DFT results

We ran DFT (PBEsol) on tetragonal SiS$_2$ (1 1 0) (11.4 Å thick) and found that its mean distance to the nearest neighbour is 2.093 Å, its distance between the film's outermost nuclei is 11.29 Å and its shortest distance between two atoms is 1.947 Å.
When a (110) film of NaYAgIn (about 8 Å thick, with Cd for the outermost In) is calculated with DFT (PBE), the calculated band gap is 0.00 eV.
We ran DFT-LDA on PtNiSi (1 1 0) (F$\bar{4}$3m, cubic) (5.8 Å thick) and found that its work function is 5.03 eV.
We ran WC on the (001) surface of tetragonal WSi2 (I4/mmm) (3.9 Å film) (remark: doubtful: it includes the strain energy of another functional's geometry) and found that its surface energy is 2.59 J/m2.